DFT results

Crystal & Case & Method & Remark & Result \\
\hline
gas-phase reaction La(iPrCp)3 + HF → La(iPrCp)2F + iPrCpH & - & ωB97M(2)//PBE0-D3(BJ) & not checked against measurements & heat of reaction at 298 K (ΔH, negative if exothermic) -3.8 kJ/mol \\
the reaction CHCHCCH* + O* → CHCCHC* + OH* on Ir(211) & - & r²SCAN+rVV10//rev-vdW-DF2 & the same calculation in rev-vdW-DF2 missed its lab check & transition-state energy relative to the separately adsorbed reactants 1.46 eV \\
amorphous InGaZnO4 & O atom (bonded to 1 In, 1 Ga and 2 Zn; 2.82 Å from the defect) at an O vacancy holding one H (charge +1; as H on metal; the missing O was bonded to 2 In, 1 Ga and 1 Zn; nearest metals In at 2.0 Å, Zn at 2.1 Å, Ga at 2.2 Å, In at 2.8 Å and Zn at 3.2 Å) & HSE06 on r²SCAN geometries & such values missed their lab check; a learned potential made the glass; the sign means little, as η is near 1 & ¹⁷O C_Q -2.64 MHz \\
bare tetragonal SrTiO3(001), TiO2-ended & surface Sr atom (bonded to 12 O; 1.8 Å below the surface's top heavy atom; one of 8 alike) & HSE06 ΔSCF on r²SCAN+rVV10 geometries & its lab check passed, but had no case like this; the real surface's full reconstruction is left out; its calibration, in a metal, may not carry over & Sr 3d5/2 BE (vs. E_vac, one-point calibration to experiment) 137.73 eV \\